RPBE gives a (31-1)-oriented TcW4P5 surface (No. 5) (remark: on the W4Tc side of (31−1), nearest to W) a DFT-RPBE energy of side-by-side N2 dissociation products of -0.66 eV. RPBE predicts that a (112)-oriented PtLaSi surface (No. 109) has a DFT-RPBE energy of side-by-side N2 dissociation products of -0.87 eV.